| compound | space group | method | remark | energy of mixing from SnSiGe2 and PbSiGe2 in the Pmm2 structure [meV/atom] |
|---|---|---|---|---|
| Ge4PbSi2Sn | Fmm2 | PBE | doubtful: it includes the strain energy of another functional's geometry | 1.558 |